Calculated properties

With r2SCAN+rVV10, we obtain for SSn3 [#25] a computed band gap of 0.0 eV.

Calculations on Ba3MoSe6 [#12] with r²SCAN yield a reflectance (589 nm) of 23.00 %, a 589 nm refractive index of 1.966, an optical extinction coefficient at a wavelength of 589 nm of 1.190, a 193 nm refractive index of 1.721 and an optical extinction coefficient at a wavelength of 193 nm of 1.539.

Calculations on NiSe4W [#13] (under uniaxial strain of +1.5% in the [100] direction) with PBEsol yield an average DOS within approximately ±0.4 eV of the Fermi level of 0.625 states/eV per atom, an energy difference ΔE with respect to the unstrained lattice of 1.178 meV/atom and a uniaxial normal stress (compression negative) of 1.359 GPa.

With PBEsol, we obtain for KP6Rb [#124] a computed band gap of 0.6 eV.